vacant O site near the amorphous HfO2/monolayer WS2 interface, z = 3.2 Å into a-HfO2 (z = 0 at interface 1), bonding neighbors: 3 Hf; HSE06+D3(BJ) (remark: one site in one model; a lower structure may be missing; this method missed its lab check); Fermi level at the +2/+1 charge-state crossover, relative to the monolayer WS2 VBM: 1.69 eV; transition level below conduction band of monolayer WS2 (+2/+1): 0.38 eV; +2/+1 trap level above the valence band edge of amorphous HfO2: 2.97 eV; trap depth below the conduction band of amorphous HfO2, +2/+1 transition: 2.59 eV